DFT results

| crystal | symmetry | system | theory | remark | result |
|---|---|---|---|---|---|
| hafnium oxide | Pca2_1, no. 29 | substitutional Se impurity at the O site, on the 4a site with 3 Hf + 1 O neighbours at a mean 2.21 Å, with the pure elements as reservoirs | r2SCAN with HSE06 band edges | not checked against measurements | formation energy (E_F = E_g/2) 6.92 eV; stable charge state q at midgap E_F 0.00 e |
| α-cristobalite SiO2(101) with 4.9 single silanols per nm² | - | band of the O-H stretch of OH bonded to Si (2 modes per cell) at the reacting site before the step O-H* + Hf(MeCp)2Me(OMe) → O-Hf(MeCp)2(OMe)* + CH4, 1.6 nm² cell | rev-vdW-DF2 | not checked against measurements | surface-normal component of the infrared intensity per cell 6.0 km/mol |
| monoclinic (P21/c) ZrO2 with Al on 6.25% and Si on 3.12% of cation sites and compensating vacancies on 1.56% of O sites | - | stress-free, one quasi-random Zr29Al2SiO63 cell | DFT-HSE06 | not checked against measurements | average high-frequency dielectric constant ε_∞ 4.35 |
| VO(NH2)3(g) dissociating to VO(NH2)2(g) and NH2(g) | - | - | B2GP-PLYP-D3(BJ)//ωB97X-D3(BJ) | not checked against measurements | ΔE_diss(0 K) 3.46 eV |
| scission of the Si-N bond of Si(NH2)2F-NHSiH3 (a Si3N4 model cluster) by NH2O⁻ in aqueous solution | - | 3 further explicit waters, etchant at 1 mol/L, an alternative to the lowest path found, associative path | ωB97M-V/SMD//B3LYP-D4 | this method missed its lab check; ωB97M-V's Si-N barriers are far below those from measured etch rates | effective activation Gibbs energy at 25 °C (maximum rise above the lowest preceding minimum, reactants included) 67.0 kJ mol⁻¹ |
| a single Al adatom on θ-TaN(0001), with a full layer of NH in the places of the next N | - | - | transition-state theory on rev-vdW-DF2 | the same calculation in r2SCAN+rVV10 missed its lab check on barriers; an idealized termination; the prefactor is assumed, and may be tenfold off | rate constant k_hop(25 °C) per path, easiest direction 2.5 s⁻¹; rate constant k_hop(100 °C) per path, easiest direction 980 s⁻¹; rate constant k_hop(250 °C) per path, easiest direction 950000 s⁻¹; rate constant k_hop(400 °C) per path, easiest direction 4.6e+07 s⁻¹ |
| amorphous SiBCN with 8 at.% H (Si28B24N54C8H10 model) | - | reaction B-N + HF → B-F + H-N of one molecule with one B-N bond, at one 1.45 Å bond picked for a low transition state and for a low product, with the attacked B bonded to 3 N, and the leaving N to 1 H and 2 B at angles of 104° and 118° to the bond | PBE0-D3(BJ) on r2SCAN+rVV10 geometries | the same calculation in r2SCAN+rVV10 missed its lab check on reaction energies; the glass is a bond-switching model; this glass's gap and easiest reactions may be those of defects; the attacked bond doesn't fully break | energy of the product minus that of the free molecule plus the empty glass -2.69 eV |
| gas-phase dissociative electron attachment e⁻ + Sn(tBu) → Sn⁻ + tBu | - | - | ωB97M-V//ωB97X-D3(BJ) | not checked against measurements | thermodynamic energy threshold E_thr at 0 K 0.64 eV |